DFT results

| Compound | Symmetry | Functional | E_form [eV/atom] |
|---|---|---|---|
| V4Se4S5I4 | P4/nmm | r2SCAN+rVV10 | -0.72 |